First-principles data

Compound, System, Functional, Remark, Energy difference between the polarities (polarized up minus down) [J/m²]
tetragonal PbTiO3(001) thin film (space group P4mm) with platinum (001) top and bottom electrodes shorted together, "17 cation planes thick, ending in TiO2, fcc Pt strained to fit the film, abrupt single-domain model, with Hf in place of all the outermost cations at its top interface", PBEsol with a finer k-mesh on r²SCAN+rVV10 geometries, not checked against measurements, -0.92